Al2Bi2Se5 (P-3m1, trigonal)
functional: HSE
density of states within about 0.2 eV of the Fermi level: 0.254 states/eV per atom